{"formula": "β-Sn3N4", "case": "(0001) surface plane, 8.6 Å film", "xc": "DFT-PBEsol", "average nearest-neighbor distance ⟨d_NN⟩ [angstrom]": 2.011, "height difference between the highest and lowest nuclei in the film [angstrom]": 7.633, "minimum nearest-neighbour distance [angstrom]": 1.956}
{"formula": "D1a MoNi4", "case": "(110) surface plane, 8.1 Å film", "xc": "DFT-PBE", "average nearest-neighbor distance ⟨d_NN⟩ [angstrom]": 2.472, "height difference between the highest and lowest nuclei in the film [angstrom]": 7.046, "minimum nearest-neighbour distance [angstrom]": 2.456}
{"formula": "Bi2Sb2SeTe5", "sg": "Cm, monoclinic", "case": "isolated sheet, 1 layer", "xc": "PBE+D3(BJ)", "average nearest-neighbor distance ⟨d_NN⟩ [angstrom]": 3.024, "vertical height h between the lowest and highest atoms [angstrom]": 7.500, "unit-cell parameter a [angstrom]": 4.253, "b [angstrom]": 7.364}
{"formula": "BaMoS3", "sg": "P63/mmc, hexagonal", "case": "(10-10) surface plane, 5.8 Å film", "xc": "DFT-PBEsol", "average nearest-neighbor distance ⟨d_NN⟩ [angstrom]": 2.556, "height difference between the highest and lowest nuclei in the film [angstrom]": 3.867, "minimum nearest-neighbour distance [angstrom]": 2.410}
{"formula": "wolframite-type ScTaO4", "sg": "P2/c", "case": "(001) surface, 10.3 Å film", "xc": "DFT-PBE", "average nearest-neighbor distance ⟨d_NN⟩ [angstrom]": 1.941, "height difference between the highest and lowest nuclei in the film [angstrom]": 9.417, "minimum nearest-neighbour distance [angstrom]": 1.849}
{"formula": "orthorhombic PtSi", "case": "(010) surface plane, 7.3 Å film", "xc": "DFT-PBE", "average nearest-neighbor distance ⟨d_NN⟩ [angstrom]": 2.390, "height difference between the highest and lowest nuclei in the film [angstrom]": 5.401, "minimum nearest-neighbour distance [angstrom]": 2.362}
{"formula": "Nb2Se3", "sg": "P21/m, monoclinic", "case": "(010) surface plane, 3.4 Å film", "xc": "DFT-PBE", "average nearest-neighbor distance ⟨d_NN⟩ [angstrom]": 2.524, "height difference between the highest and lowest nuclei in the film [angstrom]": 3.237, "minimum nearest-neighbour distance [angstrom]": 2.488}
{"formula": "InScZnO4", "sg": "R3m, rhombohedral", "case": "(11-20) surface plane, 5.1 Å film", "xc": "DFT-PBEsol", "average nearest-neighbor distance ⟨d_NN⟩ [angstrom]": 1.959, "height difference between the highest and lowest nuclei in the film [angstrom]": 3.513, "minimum nearest-neighbour distance [angstrom]": 1.879}
{"formula": "AgCu2Sn2", "sg": "C2/m, monoclinic", "case": "(100) surface plane, 11.6 Å film", "xc": "DFT-PBEsol", "average nearest-neighbor distance ⟨d_NN⟩ [angstrom]": 2.676, "height difference between the highest and lowest nuclei in the film [angstrom]": 10.56, "minimum nearest-neighbour distance [angstrom]": 2.595}
{"formula": "NiSi", "sg": "Pmmn, orthorhombic", "case": "(010) surface plane, 8.2 Å film", "xc": "DFT-PBEsol", "average nearest-neighbor distance ⟨d_NN⟩ [angstrom]": 2.307, "height difference between the highest and lowest nuclei in the film [angstrom]": 6.503, "minimum nearest-neighbour distance [angstrom]": 2.267}
{"formula": "Zn2NCl", "sg": "P3m1, trigonal", "case": "isolated sheet, 1 layer", "xc": "PBE+D3(BJ)", "average nearest-neighbor distance ⟨d_NN⟩ [angstrom]": 2.056, "vertical height h between the lowest and highest atoms [angstrom]": 3.526, "unit-cell parameter a [angstrom]": 3.440}
{"formula": "layered hexagonal AlN", "case": "(10-10) surface plane, 11.4 Å film", "xc": "DFT-r2SCAN", "average nearest-neighbor distance ⟨d_NN⟩ [angstrom]": 1.884, "height difference between the highest and lowest nuclei in the film [angstrom]": 9.553, "minimum nearest-neighbour distance [angstrom]": 1.856}
{"formula": "Ba2CuO3", "sg": "Immm, orthorhombic", "case": "(010) surface plane, 8.2 Å film", "xc": "DFT-PBEsol", "average nearest-neighbor distance ⟨d_NN⟩ [angstrom]": 2.127, "height difference between the highest and lowest nuclei in the film [angstrom]": 6.545, "minimum nearest-neighbour distance [angstrom]": 1.864}
{"formula": "delta-AuSn", "case": "(11-20) surface plane, 4.3 Å film", "xc": "DFT-PBEsol", "average nearest-neighbor distance ⟨d_NN⟩ [angstrom]": 2.733, "height difference between the highest and lowest nuclei in the film [angstrom]": 2.840}
{"formula": "CuO", "sg": "P42/mmc", "case": "(101) surface, 5.0 Å film", "xc": "DFT-PBEsol", "average nearest-neighbor distance ⟨d_NN⟩ [angstrom]": 1.837, "height difference between the highest and lowest nuclei in the film [angstrom]": 3.490, "minimum nearest-neighbour distance [angstrom]": 1.811}
{"formula": "NbWCr2N2", "sg": "P4/nmm, tetragonal", "case": "(100) surface plane, 9.0 Å film", "xc": "DFT-PBE", "remark": "doubtful", "average nearest-neighbor distance ⟨d_NN⟩ [angstrom]": 2.012, "height difference between the highest and lowest nuclei in the film [angstrom]": 7.995, "minimum nearest-neighbour distance [angstrom]": 1.860}
{"formula": "HfNb2Zr3C3N3", "sg": "P31m, trigonal", "case": "(10-10) surface plane, 4.8 Å film", "xc": "DFT-PBE", "average nearest-neighbor distance ⟨d_NN⟩ [angstrom]": 2.080, "height difference between the highest and lowest nuclei in the film [angstrom]": 3.134, "minimum nearest-neighbour distance [angstrom]": 1.968}
{"formula": "RuCoCu2", "sg": "P3m1, trigonal", "case": "(11-20) surface plane, 7.7 Å film", "xc": "DFT-PBEsol", "average nearest-neighbor distance ⟨d_NN⟩ [angstrom]": 2.424, "height difference between the highest and lowest nuclei in the film [angstrom]": 6.361, "minimum nearest-neighbour distance [angstrom]": 2.351}
{"formula": "PdNiGe2", "sg": "P21/m", "case": "(010) surface, 3.5 Å film", "xc": "DFT-PBEsol", "average nearest-neighbor distance ⟨d_NN⟩ [angstrom]": 2.398, "height difference between the highest and lowest nuclei in the film [angstrom]": 2.680, "minimum nearest-neighbour distance [angstrom]": 2.359}
{"formula": "B20 CoGe", "sg": "P213", "case": "(001) surface, 4.6 Å film", "xc": "DFT-r2SCAN", "average nearest-neighbor distance ⟨d_NN⟩ [angstrom]": 2.323, "height difference between the highest and lowest nuclei in the film [angstrom]": 2.999, "minimum nearest-neighbour distance [angstrom]": 2.294}
{"formula": "MgZnO2", "sg": "R-3m, rhombohedral", "case": "(11-20) surface plane, 9.0 Å film", "xc": "DFT-PBEsol", "average nearest-neighbor distance ⟨d_NN⟩ [angstrom]": 2.037, "height difference between the highest and lowest nuclei in the film [angstrom]": 7.442, "minimum nearest-neighbour distance [angstrom]": 1.993}
{"formula": "TiSnSe2Te2", "sg": "Pm, monoclinic", "case": "isolated sheet, 1 layer", "xc": "r2SCAN+D3(BJ)", "average nearest-neighbor distance ⟨d_NN⟩ [angstrom]": 2.666, "vertical height h between the lowest and highest atoms [angstrom]": 3.422, "unit-cell parameter a [angstrom]": 3.742, "b [angstrom]": 6.839}
{"formula": "CdZnSe2", "sg": "R3m, rhombohedral", "case": "(11-20) surface plane, 6.2 Å film", "xc": "DFT-PBEsol", "average nearest-neighbor distance ⟨d_NN⟩ [angstrom]": 2.451, "height difference between the highest and lowest nuclei in the film [angstrom]": 4.646, "minimum nearest-neighbour distance [angstrom]": 2.381}
{"formula": "In3P2As", "sg": "P3m1, trigonal", "case": "(11-20) surface plane, 8.4 Å film", "xc": "DFT-r2SCAN", "average nearest-neighbor distance ⟨d_NN⟩ [angstrom]": 2.546, "height difference between the highest and lowest nuclei in the film [angstrom]": 7.078, "minimum nearest-neighbour distance [angstrom]": 2.516}
{"formula": "Ni", "sg": "Fm-3m, cubic", "case": "(001) surface plane, 3.5 Å film", "xc": "DFT-PBEsol", "average nearest-neighbor distance ⟨d_NN⟩ [angstrom]": 2.366, "height difference between the highest and lowest nuclei in the film [angstrom]": 1.612, "minimum nearest-neighbour distance [angstrom]": 2.366}
{"formula": "KLaTiO4", "sg": "P4/nmm", "case": "(100) surface, 7.6 Å film", "xc": "DFT-r2SCAN", "average nearest-neighbor distance ⟨d_NN⟩ [angstrom]": 2.094, "height difference between the highest and lowest nuclei in the film [angstrom]": 6.091, "minimum nearest-neighbour distance [angstrom]": 1.709}
{"formula": "IrMoO5", "sg": "Amm2, orthorhombic", "case": "(010) surface plane, 7.9 Å film", "xc": "DFT-PBE", "average nearest-neighbor distance ⟨d_NN⟩ [angstrom]": 1.874, "height difference between the highest and lowest nuclei in the film [angstrom]": 7.519, "minimum nearest-neighbour distance [angstrom]": 1.774}
{"formula": "CuZnAsBr", "sg": "R3m, rhombohedral", "case": "isolated sheet, 1 layer", "xc": "PBE+D3(BJ)", "average nearest-neighbor distance ⟨d_NN⟩ [angstrom]": 2.422, "vertical height h between the lowest and highest atoms [angstrom]": 3.828, "unit-cell parameter a [angstrom]": 3.864}
{"formula": "SbTaSe4", "sg": "Cm, monoclinic", "case": "isolated sheet, 2 layers", "xc": "PBE+D3(BJ)", "average nearest-neighbor distance ⟨d_NN⟩ [angstrom]": 2.618, "vertical height h between the lowest and highest atoms [angstrom]": 9.633, "mean interlayer distance [angstrom]": 6.198}
{"formula": "theta-Al2O3", "case": "(100) surface plane, 5.8 Å film", "xc": "DFT-PBE", "average nearest-neighbor distance ⟨d_NN⟩ [angstrom]": 1.806, "height difference between the highest and lowest nuclei in the film [angstrom]": 3.947, "minimum nearest-neighbour distance [angstrom]": 1.788}
{"formula": "TiSSe", "sg": "P3m1, trigonal", "case": "isolated sheet, 3 layers", "xc": "PBE+D3(BJ)", "average nearest-neighbor distance ⟨d_NN⟩ [angstrom]": 2.451, "vertical height h between the lowest and highest atoms [angstrom]": 14.55, "mean interlayer distance [angstrom]": 5.776}
{"formula": "Hf2CN", "sg": "R-3m, rhombohedral", "case": "(11-20) surface plane, 9.7 Å film", "xc": "DFT-PBEsol", "average nearest-neighbor distance ⟨d_NN⟩ [angstrom]": 2.191, "height difference between the highest and lowest nuclei in the film [angstrom]": 8.043, "minimum nearest-neighbour distance [angstrom]": 2.145}